DFT results

We ran LDA on a two-dimensional structure of Bi2 Ge1 Se2 Te2 (remark: doubtful) and found that its ionization potential is 4.62 eV.

We ran PBEsol on O6 Pb2 Sn1 Zr1 [Amm2] and found that its volume is 14.1 Å³ per atom.

We ran PBE on Al3 B6 Mn20 [Fm3̄m] and found that its lattice constant a is 10.60 Å.

When ordered Ba₀.₅Sr₀.₅TiO₃ [P4/mmm] (under +2.25% shear between [110] and [001]) is calculated with PBE, the energy relative to the unstrained cell is 2.263 meV/atom and the shear stress is 2.546 GPa.